First-principles data

low-density a-InGaZnO$_4$ model with ρ = 5.53 g·cm⁻³, O atom (bonded to 1 In, 1 Ga and 1 Zn; 3.86 Å from the defect) at interstitial H (charge -1; as H on metal; nearest metals Zn at 1.7 Å, In at 1.9 Å, Zn at 3.0 Å, Ga at 3.3 Å and Ga at 3.5 Å) by HSE06 on r²SCAN geometries (remark: such values missed their lab check; a learned potential made the glass; usually not the lowest form at this charge) -> C_Q(¹⁷O) 5.36 MHz